C₇H₁₁NOS [P1̄, no. 2] by r²SCAN+rVV10 → average volume of carbon atoms by Bader partitioning 7.7 Å^3, average volume of hydrogen atoms by Bader partitioning 5.8 Å^3, average volume of oxygen atoms by Bader partitioning 17.4 Å^3, average volume of nitrogen atoms by Bader partitioning 12.7 Å^3, average volume of sulfur atoms by Bader partitioning 27.1 Å^3
La₂IrSn₃ [Cm, no. 8] by DFT (r2SCAN) → average volume of lanthanum atoms by Bader partitioning 23.9 Å^3, average volume of iridium atoms by Bader partitioning 28.0 Å^3, average volume of tin atoms by Bader partitioning 27.8 Å^3
Fe₅Si [Cmmm, no. 65] by DFT (r2SCAN) → average volume of iron atoms by Bader partitioning 11.2 Å^3, average volume of silicon atoms by Bader partitioning 13.2 Å^3
Ba₄Ge₃S₉Cl₂ [P6₃, no. 173] by r²SCAN+rVV10 → average volume of barium atoms by Bader partitioning 27.1 Å^3, average volume of germanium atoms by Bader partitioning 12.8 Å^3, average volume of sulfur atoms by Bader partitioning 31.8 Å^3, average volume of chlorine atoms by Bader partitioning 32.4 Å^3
Sc₂Pd₃In [P3̄m1, no. 164] by DFT (r2SCAN) → average volume of scandium atoms by Bader partitioning 10.6 Å^3, average volume of palladium atoms by Bader partitioning 22.1 Å^3, average volume of indium atoms by Bader partitioning 18.1 Å^3
Ba5Pd2Au5 [C2/m] by DFT (r2SCAN) → average volume of barium atoms by Bader partitioning 27.9 Å^3, average volume of palladium atoms by Bader partitioning 25.9 Å^3, average volume of gold atoms by Bader partitioning 34.3 Å^3
EuAl2 [Fd-3m] by DFT (r2SCAN) → average volume of europium atoms by Bader partitioning 20.6 Å^3, average volume of aluminum atoms by Bader partitioning 22.2 Å^3
Ca5Co2N6 [C2/c] by DFT (r2SCAN) → average volume of calcium atoms by Bader partitioning 12.9 Å^3, average volume of cobalt atoms by Bader partitioning 9.6 Å^3, average volume of nitrogen atoms by Bader partitioning 17.2 Å^3
V₄CoRu₅ [P4/mmm, no. 123] by DFT (r2SCAN) → average volume of vanadium atoms by Bader partitioning 9.1 Å^3, average volume of cobalt atoms by Bader partitioning 11.0 Å^3, average volume of ruthenium atoms by Bader partitioning 17.1 Å^3
BaSr3Zn3 [R-3m] by DFT (r2SCAN) → average volume of barium atoms by Bader partitioning 42.4 Å^3, average volume of strontium atoms by Bader partitioning 40.8 Å^3, average volume of zinc atoms by Bader partitioning 39.4 Å^3
La2AuAl [P21/m] by DFT (r2SCAN) → average volume of lanthanum atoms by Bader partitioning 27.0 Å^3, average volume of gold atoms by Bader partitioning 36.3 Å^3, average volume of aluminum atoms by Bader partitioning 24.0 Å^3
Fe₇B₃ [P6₃mc, no. 186] by DFT (r2SCAN) → average volume of iron atoms by Bader partitioning 10.0 Å^3, average volume of boron atoms by Bader partitioning 8.6 Å^3
LaNiCN [P4/nmm, no. 129] by DFT (r2SCAN) → average volume of lanthanum atoms by Bader partitioning 18.3 Å^3, average volume of nickel atoms by Bader partitioning 10.9 Å^3, average volume of carbon atoms by Bader partitioning 8.6 Å^3, average volume of nitrogen atoms by Bader partitioning 12.3 Å^3
HfZrSb [Pnma, no. 62] by DFT (r2SCAN) → average volume of hafnium atoms by Bader partitioning 19.0 Å^3, average volume of zirconium atoms by Bader partitioning 18.0 Å^3, average volume of antimony atoms by Bader partitioning 29.9 Å^3
K₂InCl₅·H₂O [Pnma, no. 62] by DFT (r2SCAN) → average volume of potassium atoms by Bader partitioning 22.7 Å^3, average volume of indium atoms by Bader partitioning 13.0 Å^3, average volume of oxygen atoms by Bader partitioning 17.9 Å^3, average volume of hydrogen atoms by Bader partitioning 2.0 Å^3, average volume of chlorine atoms by Bader partitioning 34.3 Å^3
Hf6MoAl [I4/mmm] by DFT (r2SCAN) → average volume of hafnium atoms by Bader partitioning 19.8 Å^3, average volume of molybdenum atoms by Bader partitioning 23.9 Å^3, average volume of aluminum atoms by Bader partitioning 19.5 Å^3
LaZnSbO [R3̄m, no. 166] by DFT (r2SCAN) → average volume of lanthanum atoms by Bader partitioning 21.3 Å^3, average volume of zinc atoms by Bader partitioning 16.4 Å^3, average volume of antimony atoms by Bader partitioning 34.3 Å^3, average volume of oxygen atoms by Bader partitioning 16.5 Å^3
Zn4Te3Se [P-43m] by r²SCAN+rVV10 → average volume of zinc atoms by Bader partitioning 16.3 Å^3, average volume of tellurium atoms by Bader partitioning 38.7 Å^3, average volume of selenium atoms by Bader partitioning 32.1 Å^3
BaCaAu₂ [P4/mmm, no. 123] by DFT (r2SCAN) → average volume of barium atoms by Bader partitioning 27.2 Å^3, average volume of calcium atoms by Bader partitioning 13.9 Å^3, average volume of gold atoms by Bader partitioning 34.2 Å^3
TiPt₈ [I4/mmm, no. 139] by DFT (r2SCAN) → average volume of titanium atoms by Bader partitioning 8.5 Å^3, average volume of platinum atoms by Bader partitioning 16.0 Å^3
MgRuP [P4/nmm, no. 129] by DFT (r2SCAN) → average volume of magnesium atoms by Bader partitioning 6.2 Å^3, average volume of ruthenium atoms by Bader partitioning 17.7 Å^3, average volume of phosphorus atoms by Bader partitioning 23.0 Å^3
Ca₅MgAg₆ [Immm, no. 71] by DFT (r2SCAN) → average volume of calcium atoms by Bader partitioning 15.0 Å^3, average volume of magnesium atoms by Bader partitioning 7.7 Å^3, average volume of silver atoms by Bader partitioning 34.0 Å^3
PbMnPtO₆ [P3̄1c, no. 163] by DFT (r2SCAN) → average volume of lead atoms by Bader partitioning 14.6 Å^3, average volume of manganese atoms by Bader partitioning 6.6 Å^3, average volume of platinum atoms by Bader partitioning 12.1 Å^3, average volume of oxygen atoms by Bader partitioning 11.6 Å^3
SrNi2Ga2 [P4/nmm] by DFT (r2SCAN) → average volume of strontium atoms by Bader partitioning 17.5 Å^3, average volume of nickel atoms by Bader partitioning 17.3 Å^3, average volume of gallium atoms by Bader partitioning 18.0 Å^3
Yb [P6₃/mmc, no. 194] by DFT (r2SCAN) → average volume of ytterbium atoms by Bader partitioning 34.9 Å^3
ScWB₃ [Cmcm, no. 63] by DFT (r2SCAN) → average volume of scandium atoms by Bader partitioning 8.7 Å^3, average volume of tungsten atoms by Bader partitioning 13.7 Å^3, average volume of boron atoms by Bader partitioning 9.1 Å^3
Ag₂Zr(BO₃)₂ [C2/m, no. 12] by DFT (r2SCAN) → average volume of silver atoms by Bader partitioning 17.9 Å^3, average volume of zirconium atoms by Bader partitioning 9.8 Å^3, average volume of boron atoms by Bader partitioning 1.5 Å^3, average volume of oxygen atoms by Bader partitioning 13.6 Å^3
SrMg₉Pt₂ [I4₁/amd, no. 141] by DFT (r2SCAN) → average volume of strontium atoms by Bader partitioning 23.1 Å^3, average volume of magnesium atoms by Bader partitioning 13.3 Å^3, average volume of platinum atoms by Bader partitioning 59.8 Å^3
C₂₄H₂₄CuN₆O₈S₂ [P1̄, no. 2] by r²SCAN+rVV10 → average volume of nitrogen atoms by Bader partitioning 13.3 Å^3, average volume of hydrogen atoms by Bader partitioning 4.5 Å^3, average volume of copper atoms by Bader partitioning 9.7 Å^3, average volume of carbon atoms by Bader partitioning 10.1 Å^3, average volume of oxygen atoms by Bader partitioning 16.3 Å^3, average volume of sulfur atoms by Bader partitioning 5.1 Å^3
Tl₂AgSbCl₆ [P2₁/c, no. 14] by r²SCAN+rVV10 → average volume of thallium atoms by Bader partitioning 31.0 Å^3, average volume of silver atoms by Bader partitioning 18.5 Å^3, average volume of antimony atoms by Bader partitioning 18.3 Å^3, average volume of chlorine atoms by Bader partitioning 29.6 Å^3
MgSnSi₄O₁₀ [P4/ncc, no. 130] by DFT (r2SCAN) → average volume of magnesium atoms by Bader partitioning 5.3 Å^3, average volume of tin atoms by Bader partitioning 22.7 Å^3, average volume of silicon atoms by Bader partitioning 2.7 Å^3, average volume of oxygen atoms by Bader partitioning 16.6 Å^3
CsFeS₂ [Immm, no. 71] by r²SCAN+rVV10 → average volume of cesium atoms by Bader partitioning 37.1 Å^3, average volume of iron atoms by Bader partitioning 11.4 Å^3, average volume of sulfur atoms by Bader partitioning 32.4 Å^3